Simulation summary

Pd₅Ta in Cmmm, +0.8% biaxial strain in the (010) plane; rev-vdW-DF2; average DOS within approximately ±0.2 eV of the Fermi level: 0.531 states/eV per atom
Zr6Al2GaC3 in C2/m; PBEsol; theoretical band gap Eg: 0.00 eV
Nb2AlC in R3m; r²SCAN; mean atomic volume: 14.5 Å3/atom
CsBrF2 in R-3m; r²SCAN; mean atomic volume: 23.6 Å3/atom
Li₂Se₃Si in Cc; SevenNet-l3i5 (machine-learned potential); ΔEf: -0.87 eV per atom
Mg₂O₃Zn in Immm; PBEsol on HSE06 bands+SOC; electron mobility (directional average, 300 K): 238.6 cm²/(V s); electron mobility along the stress direction at 300 K: 246.1 cm²/(V s); average electron mobility perpendicular to the stress at 300 K: 234.8 cm²/(V s)
AgMgPd₂ in P4/mmm, on the lattice of MgPd2Zn; PBEsol; in-plane ρλ product: 11.73 10⁻¹⁶ Ω m²; c-axis resistivity scaling figure of merit (ρ0λ): 10.29 10⁻¹⁶ Ω m²
AuLaPtZn in R3m; r²SCAN; in-plane ρλ product: 12.35 10⁻¹⁶ Ω m²; c-axis resistivity scaling figure of merit (ρ0λ): 21.65 10⁻¹⁶ Ω m²
Sr4NBiO in I4mm; r²SCAN; mean atomic volume: 27.2 Å3/atom
Hf₂InV in P4/mmm; HSE06; ΔEf: -0.12 eV per atom
Pb3Ge5 in Amm2; HSEsol+SOC; mean atomic volume: 28.4 Å3/atom
Se₂V in R-3m, on the lattice of TaSe2; LDA; average DOS within approximately ±0.2 eV of the Fermi level: 0.661 states/eV per atom; Fermi velocity averaged over the Fermi surface: 2.061 10⁵ m/s; spin polarization near EF: 19.81 %; maximum local spin moment: 0.839 Bohr magnetons
MAX-phase CGaV₂; r²SCAN (remark: without LO-TO splitting); highest optical phonon frequency at Γ: 700 cm-1
AlHfSc in P4/nmm; SOGGA; average DOS within approximately ±0.2 eV of the Fermi level: 0.889 states/eV per atom
InO₈ScW₂ in P-3m1; evGW0@r2SCAN; theoretical smallest valence-to-conduction band gap at the same k-point: 7.142 eV
RbAlS2 in C2/c; PBEsol; mean atomic volume: 27.8 Å3/atom
Cu₂LaLuO₂S₂ in P4mm; r²SCAN; mass density: 7.091 g/cm3; mean nearest-neighbour distance: 2.304 angstrom; lattice constant a: 3.868 angstrom; c: 8.405 angstrom; average distance from the S site to its 4 nearest neighbors: 2.395 angstrom
Se₅Sn₄Te₃ in P3m1; rVV10 (remark: without LO-TO splitting); highest optical phonon frequency at Γ: 174 cm-1
ZnHg3S4 in Amm2; Stillinger-Weber (force field); lowest Γ-point phonon frequency excluding acoustic modes (imaginary reported as negative): 53.56 cm-1
Ca2Al7GaO14 in P1; LDA (remark: doubtful: it includes the strain energy of another functional's geometry); excess enthalpy over a mechanical mixture of C2/c CaGa₄O₇ and C2/c CaAl₄O₇: 1.213 meV atom⁻¹
Ag₂HfHgSTe₃ in Cm; PET-OMAD-S (machine-learned potential) (remark: without LO-TO splitting); highest optical phonon frequency at Γ: 348 cm-1
Cd₂KRbS₄Sr in Cm; r²SCAN; theoretical band gap Eg: 2.15 eV
BaNaO₆ScW in F-43m; MACE-MPA-0 (machine-learned potential); polycrystalline longitudinal elastic wave velocity vl: 6.384 km s⁻¹; transverse elastic wave velocity in the polycrystal: 3.586 km s⁻¹; Debye characteristic temperature from elastic data: 497.4 K
Sr2PdPtSn6 in Amm2; PET-OMAD-S (machine-learned potential); lowest Γ-point phonon frequency excluding acoustic modes (imaginary reported as negative): 34.85 cm-1
Mn₂O₆Y in P-31m; PBEsol+DMFT; largest lasting magnetic moment of any d shell in the paramagnetic regime: 2.373 Bohr magnetons; maximum equal-time d-shell moment: 2.752 Bohr magnetons
GaO₆RuSr₂ in Fm-3m; PBEsol (remark: not the ground state); bulk modulus B0: 174 GPa
VO in P4/nmm; r²SCAN (remark: without LO-TO splitting); highest optical phonon frequency at Γ: 501 cm-1
O₅Sc₂Sn in Cmc2₁; HSE12; mean atomic volume: 11.7 Å3/atom
GeHfN₄Pb₂ in Cm; SevenNet-0 (machine-learned potential); ΔEf: -0.27 eV per atom
CaO₂Zn in Cmcm; HSE06; theoretical band gap Eg: 3.89 eV
Mg₂SSe₃Zn₂ in P3m1, -1% uniaxial strain along [11-20]; HSE06; theoretical smallest valence-to-conduction band gap at the same k-point: 2.668 eV
AlInSc₄ in P-6m2, +3% shear strain between [0001] and [1-100]; PET-MAD-S 1.6 (machine-learned potential); ΔE vs. the undeformed cell: 2.461 meV atom⁻¹; τ: 1.222 GPa